Calculated properties

We ran r²SCAN on monoclinic strontium indium germanide (Sr2In2Ge3) (space group #12) and found that its ΔHf is -0.49 eV atom⁻¹.
When BaMn2Se3 (space group Cmcm) is calculated with r2SCAN+rVV10, the ΔHf is -1.41 eV atom⁻¹.